First-principles data

1. SrPb$_3$O$_4$ in I4mm, #107: SCAN (remark: doubtful: it includes the strain energy of another functional's geometry) mixing energy relative to PbO and SrO in the P4/nmm structure 4.880 meV per atom